1. removal of a neutral NH$_2$ fragment from IrCl(NH$_2$)⁺ in vacuum to leave IrCl⁺: ωB97M-V//ωB97X-D3(BJ) (remark: not checked against measurements) dissociation energy at 0 K 3.58 eV
2. near-interfacial V_O defect with one S atom added, a-HfO$_2$ on a-In$_2$O$_3$, 0.6 Å from interface 1 on the amorphous In$_2$O$_3$ side: TASK (remark: one site in one model; one charge is only metastable; the glass itself may hold the carrier; includes a wider rearrangement of the stack; the same calculation in HSE06 missed its lab check) transition level above valence band of amorphous In2O3 (+3/+2) -0.02 eV
3. amorphous InGaZnO4 of low density (5.53 g/cm³), In atom (bonded to 6 O at 2.11 to 2.32 Å) (the higher in coupling of 2 such), defect-free, quenched sample 5: HSE06 on r2SCAN geometries (remark: such values missed their lab check, which had only other elements; a learned potential made the glass; the sign means little, as η is near 1) quadrupole coupling C_Q of ¹¹⁵In 147 MHz
4. hydroxylated ($\bar{1}$11) surface of monoclinic HfO$_2$ with 2.3 terminal and 2.3 bridging OH groups per nm², surface Hf atom (bonded to 6 O, and to O of the adsorbate; 1.8 Å below the adsorbate-free surface's top heavy atom) beside intact adsorbed BuOH, surface concentration Γ = 0.76 nm⁻²: r2SCAN ΔSCF on r2SCAN+rVV10 geometries (remark: its lab check passed, but had no case like this; its calibration, in a metal, may not carry over; less sure for a transition metal in a compound) core-level Hf 4f7/2 binding energy (from the vacuum level of the adsorbate-free surface, calibrated to one measured line) 21.47 eV
5. gas-phase dissociation GaMe(NHMe) → GaMe + NHMe: PBE0-D3(BJ)//ωB97X-D3(BJ) (remark: not checked against measurements) bond dissociation energy at 0 K 1.80 eV
6. substitutional Cl on the O site in amorphous Ga-Zn-O (Ga:Zn = 5:1), at the oxygen site whose three bonds to gallium measured 1.83, 1.84 and 1.92 Å before defect formation: DD-PBE0 (remark: a learned potential made the glass; not checked against measurements; one site in one model) reaction energy of filling the O vacancy (negative if favourable) (from ½Cl2, charge 0 when empty and +1 when filled, Fermi level at the conduction band minimum) 0.86 eV, reaction energy of filling the O vacancy (negative if favourable) (from ½Cl2, charge +2 when empty and +1 when filled, Fermi level at the conduction band minimum) -2.79 eV
7. Br substituting for one Co atom at a depth of 3.8 Å in Si-terminated CoSi$_2$(111): RPBE on rescaled rev-vdW-DF2 geometries (remark: the same calculation in rev-vdW-DF2 missed its lab check on pure metals; the thin clean slab is slightly more stable with its upper planes slid) substitution energy (Br taken from gaseous HBr minus ½ H2, Co returned to ferromagnetic solid Co) 4.41 eV
8. H-terminated Si(001)-(2×1), reaction GaCH3(g) + H* → GaH(CH3)* (insertion in a surface bond) at a surface Ge atom next to Si, A$_{cell}$ = 2.36 nm²: transition-state theory on RPBE//r2SCAN+rVV10 (remark: not checked against measurements) log10 of the rate of crossing the barrier in s⁻¹ (from the gas at 1 Torr, per free site, 400 °C) -2.9, log10 of the rate of crossing the barrier in s⁻¹ (from the gas at 1 Torr, per free site, 600 °C) -1.5, log10 of the rate of crossing the barrier in s⁻¹ (from the gas at 1 Torr, per free site, 800 °C) -0.5, log10 of the rate of crossing the barrier in s⁻¹ (from the gas at 1 Torr, per free site, 1000 °C) 0.1
9. AlH$_3$F_ads + RuOF$_3$_ads → RuHOF$_3$_ads + AlH$_2$F_ads over Ru(0001): harmonic transition-state theory on optB88-vdW//rev-vdW-DF2 (remark: the same calculation in rev-vdW-DF2 missed its lab check on barriers; the path may rise further; only an estimate, as no saddle converged) log10 of the forward rate constant in s⁻¹ (200 °C, per site at unit coverages) 2.7, log10 of the forward rate constant in s⁻¹ (300 °C, per site at unit coverages) 4.4, log10 of the forward rate constant in s⁻¹ (400 °C, per site at unit coverages) 5.7, log10 of the backward rate constant in s⁻¹ (300 °C, per site at unit coverages) 8.5
10. reactant complex of the gas-phase reaction Ru(C2H5)Cp(CO) + B(OH)(OSiH3)2 → RuH(OB(OSiH3)2)(C2H5)Cp(CO), singlet; second reactant: a molecular model of boron's hydroxyl; surface modeled: silica: ωB97M-V//ωB97X-D3(BJ) (remark: not checked against measurements) enthalpy at 298 K relative to the separated reactants -32.6 kJ/mol
11. O_N–V_Al complex at the 180° domain wall parallel to (10$\bar{1}$0) in wz-AlN, inversion boundary IDB* with zigzag structure, defect charge state -2, located at (0.333, 0.667, 0) and (-0.333, 0.333, 0) of the paraelectric parent cell, periodic wall area 93 Å² per defect, wall moved without bending: r2SCAN+rVV10 (remark: not checked against measurements) barrier for the same area of wall without the defect 3.109 eV
12. planar-constrained hexagonal h-ZnO with 16.7% of the cations replaced by Be, fully relaxed, single Zn$_{40}$Be$_8$O$_{48}$ SQS: PBEsol (remark: not checked against measurements) lattice constant a 3.264 Å, lattice constant c 4.646 Å
13. MoO2NCl adsorbed on Mo/N-terminated β-Mo2N(001): rev-vdW-DF2 Mo-O bond length within the adsorbate 1.97 Å
14. PtAl (P213), free-standing 1.09 nm diameter [111] nanowire, 54 atoms per repeat, as Al27Pt27: RPBE on rescaled r2SCAN geometries (remark: not checked against measurements; partly reconstructed from the ideal cut) excess energy over the bulk crystal (0 K) 0.582 eV/atom, excess energy per nominal surface area (0 K) 1.70 J/m²
15. 3C-SiC (F-43m), Ba on C's site, charge +4, no free-carrier scattering, 1e20 defects/cm³: r2SCAN + T-matrix and Boltzmann transport (remark: this method missed its lab check on dopants that give free carriers) lattice thermal conductivity at 300 K (with only the defect's mass change) 185 W/(m K)
16. Al⁺ formation from Al(NCO)⁺ via NCO loss in the gas phase: ωB97M-V//ωB97X-D3(BJ) (remark: not checked against measurements) dissociation energy at 0 K 1.81 eV
17. Si$_3$N$_4$ in the amorphous state, reaction Si-N + H2 → Si-H + H-N of one molecule with one Si-N bond, one typical bond, r = 1.74 Å, θ(Si–N–Si) = 109°/130° to it, nearest neighbors of attacked Si: 4 N, of leaving N: 3 Si: transition-state theory on r2SCAN+rVV10 (remark: not checked against measurements; a learned potential made the glass; the attacked bond doesn't fully break; no tunnelling or back reaction) log10 of the prefactor in s⁻¹ (including the zero-point term, 25 °C) 13.3, log10 of the rate constant in s⁻¹ (once the molecule is beside the bond, 400 °C) 1.6, log10 of the rate per bond in s⁻¹ (in equilibrium with the gas at 1 bar, 400 °C) -10.4, log10 of the prefactor in s⁻¹ (including the zero-point term, 400 °C) 12.8, log10 of the rate constant in s⁻¹ (once the molecule is beside the bond, 900 °C) 6.1, log10 of the rate per bond in s⁻¹ (in equilibrium with the gas at 1 bar, 900 °C) -3.2
18. CHCHCHCHC(a) → CHCHCH(a) + CHC(a), NiAl(110), Al/Ni termination: harmonic transition-state theory on optB88-vdW//rev-vdW-DF2 (remark: the same calculation in rev-vdW-DF2 missed its lab check on barriers) log10 of the forward rate constant in s⁻¹ (200 °C) -0.6, log10 of the forward rate constant in s⁻¹ (300 °C) 1.7, log10 of the forward rate constant in s⁻¹ (400 °C) 3.4, log10 of the backward rate constant in s⁻¹ (300 °C, per site at unit coverages) 6.2
19. the gas-phase dissociative electron attachment e⁻ + nPrCOOH → CH3CH2CH2CO + OH⁻, parent molecule: butyric acid: r2SCAN-D4//ωB97X-D3(BJ) (remark: not checked against measurements) thermochemical threshold energy at 0 K 2.91 eV
20. the gas-phase dissociation CoH(CO)3 → CoH(CO)2 + CO: ωB97M-V//ωB97X-D3(BJ) (remark: not checked against measurements; unsure, as CCSD(T) disagrees; the double hybrid and the other functionals disagree) bond dissociation energy at 0 K 1.11 eV
21. the 180° domain wall on (10-10) in wurtzite Ga0.833B0.167N, the zigzag inversion boundary IDB*, one random arrangement of 216 sites: r2SCAN+rVV10 mean bond length of Ga (inside a domain) 1.937 Å, mean bond length of B (inside a domain) 1.632 Å, mean bond length of Ga (at the wall) 1.930 Å, mean bond length of B (at the wall) 1.638 Å
22. rutile GeO2 (P42/mnm), Ga on Ge's site, charge -1, no free-carrier scattering, 1e20 defects/cm³, averaged over directions: PBEsol (partly with r2SCAN force constants) + T-matrix and Boltzmann transport (remark: the same calculation in r2SCAN missed its lab check on dopants that give free carriers; the defect's scattering is probably a little low) reduction of the lattice thermal conductivity at 300 K 3.8 %, added thermal resistivity at 300 K 0.87 m K/kW
23. amorphous SiO$_2$ with 4.1 OH groups/nm², C atom (in a molecule with no bond to the surface; bonded to H, 2 C and Co; one of 5 alike) of intact adsorbed CoCp(CO)2, surface concentration Γ = 0.69 nm⁻²: r2SCAN on r2SCAN+rVV10 geometries (remark: one small patch, and a learned potential made the glass; the surface is metastable, as it has a lower form) Bader charge of C (ground state) -0.04 e, Bader charge of C (with the core hole, counting its charge) -1.23 e, adsorbate's gain of Bader electrons with the core hole (which overstates the charge transfer) 0.06, range of the initial-state C 1s shifts over the like atoms (highest less lowest) 0.27 eV
24. surface decomposition of WF$_2$* to WF* + F* on the Si termination of tetragonal-phase WSi$_2$(112): RPBE//rev-vdW-DF2 (remark: this method puts whole depositions too far uphill) reaction energy (each species adsorbed separately) -1.38 eV
25. In-Ga-Zn oxide (amorphous, 1:1:2 metal atomic ratio), O atom (bonded to 1 Ga and 2 Zn; to 1 In, 1 Ga and 2 Zn without the defect; 2.45 Å from the defect) at an O vacancy (charge +2; the missing O was bonded to 1 In, 1 Ga and 2 Zn; nearest metals Zn at 2.4 Å, Zn at 2.4 Å, Ga at 2.6 Å, Zn at 3.3 Å and Ga at 3.4 Å): HSE06 on r2SCAN geometries (remark: such values missed their lab check; a learned potential made the glass; includes a lasting rearrangement of the glass) quadrupole coupling C_Q of ¹⁷O 4.63 MHz
26. product complex for SiCl$_3$(CH$_2$CH$_2$CH$_3$) + Si(CH$_3$)(OSiH$_3$)$_3$ → SiCl$_2$(CH$_3$)(CH$_2$CH$_2$CH$_3$) + SiCl(OSiH$_3$)$_3$ in the gas phase, singlet; second reactant: a molecular model of a methyl; surface modeled: a low-k organosilicate: ωB97X-D3(BJ) Si-Cl distance (bond that the reaction forms) 2.05 Å, Si-Cl Mayer bond order (bond that the reaction forms) 1.11
27. decomposition of surface-bound BH$_2$Br to surface-bound BH$_2$ and bromine adatom on W(110): harmonic transition-state theory on RPBE//rev-vdW-DF2 log10 of the forward rate constant in s⁻¹ (200 °C) 12.4, log10 of the forward rate constant in s⁻¹ (300 °C) 12.5, log10 of the forward rate constant in s⁻¹ (400 °C) 12.6, log10 of the backward rate constant in s⁻¹ (300 °C, per site at unit coverages) 4.1, log10 of the reaction probability per collision from the gas (300 °C) 0.0
28. gas-phase reaction Rh(C5Me5)(chd) → Rh(chd) + C5Me5, chd: 1,3-cyclohexadiene: r2SCAN-D4//PBE0-D3(BJ) (remark: not checked against measurements; a structure keeps a stray imaginary mode) bond dissociation enthalpy at 298 K 429.2 kJ/mol
29. stack of α-In2Se3 (fourfold side down), α-In2Se3 (fourfold side up) and α-In2Se3 (fourfold side down) (bottom to top) in AbBcA BcAaB AbBcA stacking, bottom-up stacking notation, uppercase anions: optB86b-vdW (remark: not checked against measurements) calculated band gap 0.37 eV
30. gaseous AlH2I⁺, doublet, cation of: dihydridoiodoaluminium: ωB97X-D3(BJ) zero-point energy 0.364 eV
31. the gas-phase reaction Si(CH3)3(OC(CH3)(CHC(CH3)(O))) → Hacac + Si(CH2)(CH3)2, Hacac: acetylacetone (enol): transition-state theory on ωB97M(2)//PBE0-D3(BJ) with Lindemann falloff (remark: the same calculation in ωB97M-V missed its lab check on main-group rates) log10 of the rate constant in s⁻¹ (300 °C, in 100 Pa of N2) -14.3
32. clean strained Si(001)-(2×1), ε$_∥$ = −1.5%, neutral Ga atom on Si's site, in-plane supercell area 2.29 nm²: r2SCAN+rVV10 mean length of the Ga atom's bonds to the host (in the top atomic layer) 2.37 Å, mean length of the Ga atom's bonds to the host (in the second atomic layer) 2.40 Å, mean length of the Ga atom's bonds to the host (in the third atomic layer (between the dimer rows)) 2.38 Å, mean length of the Ga atom's bonds to the host (in the third atomic layer (under a dimer row)) 2.54 Å, mean length of the Ga atom's bonds to the host (in the sixth atomic layer) 2.37 Å, mean length of the Ga atom's bonds to the host (in the ninth atomic layer) 2.37 Å